First-principles data

* clean p(2×2)-reconstructed Si0.5Ge0.5(100) surface with asymmetric dimers, C atom (bonded to 2 C and N) of intact adsorbed aniline, 0.82 nm⁻² coverage: HSE06 ΔSCF on r2SCAN+rVV10 geometries (remark: one random arrangement of the alloy; less sure, as electrons probably drifted into a level that the hole pulls down) core-level C 1s binding energy (from the vacuum level of the adsorbate-free surface, calibrated to one measured line) 291.39 eV
* (101)-oriented α-cristobalite SiO2 with a single-silanol surface concentration of 4.9 × 10¹⁴ cm⁻², C atom (in a molecule with no bond to the surface; bonded to 3 H and Hf; one of 2 alike) of intact adsorbed HfCp2Me2, 0.61 nm⁻² coverage: r2SCAN ΔSCF on r2SCAN+rVV10 geometries (remark: its lab check passed, but had no case like this) core-level C 1s binding energy (from the vacuum level of the adsorbate-free surface, calibrated to one measured line) 288.17 eV